diamond cubic Si, In$_{Si}$-Zn$_{Si}$, charge 0, spin 1/2, about Cs symmetry, nucleus: Si with 3 Si at 2.32 to 2.36 Å and 1 In at 2.54 Å, 4.56 Å from the atom with the most spin, mean of 2 alike by hybrid DFT (HSE06) (remark: the cell is far too small for this state; the isotropic part lacks core polarization) → isotropic hyperfine constant a(²⁹Si) -7.34 MHz, axial component b of the ²⁹Si hyperfine tensor (A∥ = a + 2b) -6.18 MHz